Computed values

slab model of the orthorhombic Pca21 Hf0.5Zr0.5O2 (001) surface (free-standing, 6 cation layers), slab with 1 O replaced per side in a 26 Å² cell (2 F per replaced atom), c as the polar axis, Hf planes alternating with Zr planes, positive/negative faces defined as cut by r2SCAN+rVV10 (remark: not checked against measurements; the film left that phase as it relaxed, and what it became depends on the search) -> half the slab's total excess 2D stress along the 5.04 Å lattice vector (tensile positive) -2.96 N/m, half the slab's total excess 2D stress perpendicular to the 5.04 Å lattice vector (tensile positive) 2.47 N/m, magnitude of the shear component of the excess stress per face along the 5.04 Å axis 0.52 N/m